Q: What does r²SCAN give for orthorhombic Pd3Cu2Au3 (#71)?
A: The Bader partial charge averaged over Pd sites is -0.02 e, the Bader partial charge averaged over Cu sites is 0.34 e and the Bader partial charge averaged over Au sites is -0.20 e.

Q: What does r²SCAN give for trigonal KAgSeF6 (#149)?
A: The Bader partial charge averaged over K sites is 0.92 e, the Bader partial charge averaged over Ag sites is 0.81 e, the Bader partial charge averaged over Se sites is 2.33 e and the Bader partial charge averaged over F sites is -0.68 e.

Task: estimate the r²SCAN result for rhombohedral RhPt4 (#166).
Answer: Bader partial charge averaged over Rh sites 0.20 e and Bader partial charge averaged over Pt sites -0.05 e

Task: estimate the r²SCAN result for monoclinic Pd8GeAs2 (#12).
Answer: Bader partial charge averaged over Pd sites -0.11 e, Bader partial charge averaged over Ge sites 0.51 e and Bader partial charge averaged over As sites 0.17 e